First-principles data

When HgAg2I4 [I-4, no. 82] is calculated with r2SCAN+rVV10 (remark: without LO-TO splitting), the highest Γ-point phonon frequency is 131 cm^-1.

When VSbO4 [I41md] is calculated with r2SCAN+U (remark: without LO-TO splitting), the highest Γ-point phonon frequency is 770 cm^-1.

When MgFeTi4O10 [Amm2] is calculated with r2SCAN+U (remark: without LO-TO splitting), the highest Γ-point phonon frequency is 780 cm^-1.

When CrMgF6 [R-3, no. 148] is calculated with PBEsol+U (remark: without LO-TO splitting), the highest Γ-point phonon frequency is 640 cm^-1.

We ran DFT (r2SCAN) on PuOSe [P4/nmm, no. 129] (remark: has imaginary modes; without LO-TO splitting) and found that its highest Γ-point phonon frequency is 459 cm^-1.

When CsMnI3 [P63/mmc] is calculated with r2SCAN+U+rVV10 (remark: without LO-TO splitting), the highest Γ-point phonon frequency is 183 cm^-1.

We ran r2SCAN+rVV10 on ordered Mg0.25Cd0.5Zn0.25Te [I-4, no. 82] (remark: without LO-TO splitting) and found that its highest Γ-point phonon frequency is 261 cm^-1.

When ordered Hg0.5Cd0.5Se [Pmn21, no. 31] is calculated with r2SCAN+rVV10 (remark: without LO-TO splitting), the highest Γ-point phonon frequency is 189 cm^-1.